DFT results

Task: estimate the MACE-MPA-0 (machine-learned potential) result for AgCuSn (I4/mmm).
Answer: atomic volume 19 Å3/atom